DFT results

r2SCAN-D4//ωB97X-D3(BJ) gives the gas-phase EI fragmentation pathway CH2Br + e⁻ → CH2 + Br⁺ + 2e⁻ (remark: not checked against measurements) a minimum energy thermochemically required for the reaction at 0 K of 15.21 eV.
DFT-PBEsol gives LuPdAl (P-62m) (remark: the lattice has imaginary phonons at 295 K in one or more functionals) a unit-cell parameter a of 7.0509 angstrom and a c-axis lattice parameter of 3.8782 angstrom.
r2SCAN on HSE06 geometries gives substitutional Al on the Si site complexed with a N vacancy defect in sinoite (Si2N2O) (charge +1, spin 1/2, about C1 symmetry, nucleus: Si with 1 O at 1.59 Å and 2 N at 1.69 to 1.70 Å, with the most spin) (remark: this charge is never the stable one; not fully relaxed; the isotropic part lacks core polarization) an isotropic part of the ²⁹Si hyperfine tensor of -264 MHz and an anisotropic ²⁹Si hyperfine constant b (A∥ = a + 2b) of -28.2 MHz.
r2SCAN+rVV10 on rescaled PBEsol geometries predicts that the step along [3-31] on the (110) surface of MoSi2 (C11b structure, unreconstructed, one layer high, from the vicinal (3 2 -3) surface with terraces 5.6 Å wide) (remark: such dipoles came out smaller than the few measured ones) has a step dipole moment per repeat unit (positive when it reduces the work function) of -0.130 D.
r2SCAN+rVV10 predicts that Sb_3/ML-MoS2 (ML = monolayer) (lowest-energy 2D structure, lying flat) has a r_min(Sb-Sb) within the cluster of 2.71 angstrom, a minimum distance to surface S atoms of 3.40 angstrom, a cluster net charge from Bader analysis of 0.20 e, a sum of the Hirshfeld spin moments of the cluster atoms of 0.7 μB and a cluster/support interaction energy with the isolated cluster kept at its adsorbed geometry (positive for attraction) of 0.65 eV.
HSE06 ΔSCF on r2SCAN+rVV10 geometries predicts that a surface Zn atom (bonded to 3 O, and to Cl of the adsorbate; level with the adsorbate-free surface's top heavy atom; one of 3 alike) beside the adsorbed product of the step MoO2Cl* → MoO2* + Cl* (earlier: MoO2Cl2 dissociates at its bond to Cl) on clean wz-ZnO(10-10) surface (areal coverage of 0.75 per square nanometer) (remark: its lab check passed, but had no case like this; its calibration, in a metal, may not carry over; the product may have lower forms) has a Zn 2p3/2 binding energy (referenced to the vacuum level of the adsorbate-free surface, calibrated to one measured line) of 1026.80 eV.
hybrid DFT (HSE06) gives V_O in a-InGaZnO4 (mean over 5 sampled sites, local environment of O: 3 In + 1 Ga) (remark: a learned potential made the glass; not checked against measurements) an Ea,min (single vacancy hop, q = +2) of 0.43 eV.
DFT (r2SCAN) gives Nb on Hf's site in a stack of monoclinic HfO2(010) between Mo(110) electrodes with 5.6 more O per nm² (3.2 Å from the electrode's outer plane at interface 1, in the monoclinic HfO2, at a site bonded to 7 O, 9.4×10¹³ per cm²) (remark: one site in one model) a Bader electron transfer from the defect to the electrode of 0.30, a d_min of the Nb atom (bond to O) of 1.95 angstrom and a QTAIM atomic charge of Nb of 2.80 e.
rev-vdW-DF2 gives adsorbed CF3 on Co(0001) (remark: this method missed its lab check) a reaction energy to form it from the gases HF, CH4 and H2 of 2.41 eV.
G₀W₀@r2SCAN + r2SCAN relaxation energies gives substitutional Be on the C site in 3C-SiC (remark: an unsure finite-size correction; a charge may not be stable; not converged with the cell's size; not checked against measurements) a (+4/+3) defect level above the top of the valence band of 0.77 eV and a (+3/+2) defect level above the top of the valence band of 0.95 eV.
B3LYP-D4/C-PCM predicts that the second intermediate in the aqueous cleavage of the Si-O bond of Si(CH3)2(OH)-OSiH3 (a cluster model of a low-k organosilicate) by HF (3 further explicit waters, etchant at 1 mol/L, associative path; at this point: adduct) has a r(Si–O_leaving) of 1.907 angstrom, a d(Si–F) of the new bond of 1.779 angstrom and a ∠(new bond, bond to LG) of 172 °.
PBEsol ΔSCF on r2SCAN+rVV10 geometries gives a C atom (bonded to H, N and 2 C; one of 2 alike) of intact adsorbed SiH3(NiPr2) on bare Si(100), with buckled dimers (p(2×2)) (coverage 0.85 per nm²) (remark: not checked against measurements; at best metastable, as a reacted form is lower) a core-level C 1s binding-energy shift (relative to C bonded to H, N and 2 C in gaseous SiH3(NiPr2)) of -0.32 eV.
HSE06 on r2SCAN+rVV10 geometries gives wurtzite AlN doped with Sc (33.3% of all cation sites), with the dopants filling adjacent c-planes in sequence (mechanically free, Al32Sc16N48 cell, homogeneous polarity inversion along the layered hexagonal pathway) (remark: not checked against measurements) a barrier height for polarization switching of 94.1 meV per formula unit.
CCSD(T)//ωB97X-D3(BJ) predicts that the gas-phase dissociative electron attachment e⁻ + EtCpH → C6H7 (SMILES [CH2]C1=CC=CC1) + CH3⁻ (parent molecule: 1-ethylcyclopentadiene) (remark: not checked against measurements) has a minimum energy thermochemically required for the reaction at 0 K of 2.92 eV.
r2SCAN-D4//ωB97X-D3(BJ) gives the gas-phase dissociative ionization e⁻ + InCl2(NHtBu) → InCl(NHtBu) + Cl⁺ + 2 e⁻ (remark: not checked against measurements) a minimum energy thermochemically required for the reaction at 0 K of 16.78 eV.
r2SCAN+rVV10 predicts that a surface Ti atom (bonded to 8 Si, and to F of the adsorbate; 0.1 Å above the adsorbate-free surface's top heavy atom) beside adsorbed atomic F on clean C54-TiSi2(001) (areal coverage of 0.64 per square nanometer) (remark: the thin slab distorts; the surface is metastable, as it has a lower form) has a shortest Ti-Si bond distance of 2.65 angstrom, a Ti-Si bond length (max) of 2.97 angstrom and a d(Ti–F_ads) of 1.80 angstrom.